* YMn4Ga8 intermetallic (space group I4/mmm, No. 139): r²SCAN states at the Fermi level per eV per atom of its element (Y 4d) 0.49, states at the Fermi level per eV per atom of its element (Mn 3d) 0.74, states at the Fermi level per eV per atom of its element (Ga 4s) 0.051, states at the Fermi level per eV per atom of its element (Ga 4p) 0.20
* Mg14ZrV (space group Amm2): r²SCAN mean Bader basin volume (Mg) 16.7 Å³, mean Bader basin volume (Zr) 65.0 Å³, mean Bader basin volume (V) 48.9 Å³